{"compound": "stibivanite (VSb2O5)", "space_group": "C2/c", "method": "r2SCAN+U", "crystallographic density Dx [g cm⁻³]": 5.13, "energy above the lowest-energy combination of other phases [meV atom⁻¹]": 15, "experimental value": "density = 5.12 g/cm³ (stibivanite)"}